First-principles data

According to TASK, a missing oxygen atom near the interface of o-HfO2(100) on a-Al2O3 (d = 4.2 Å from interface 1 into a-Al2O3, local coordination 3 × Al) (remark: one site in one model; a metastable level in HSE06; the same calculation in HSE06 missed its lab check) has an ε(+1/0) above the valence band of orthorhombic-phase HfO2 of 3.44 eV.
According to HSE06, the oxygen vacancy with an added nitrogen atom near the interface of orthorhombic HfO2(100) deposited on amorphous SiO2 (offset 0.3 Å from interface no. 1 toward the interior of the orthorhombic HfO2) (remark: one site in one model; the defect moves or rebonds away from this site; includes a wider rearrangement of the stack; this method missed its lab check) has an ε(+5/0) above the valence band of orthorhombic-phase HfO2 of 2.19 eV and an ε(+5/-1) above the valence band of orthorhombic-phase HfO2 of 2.18 eV.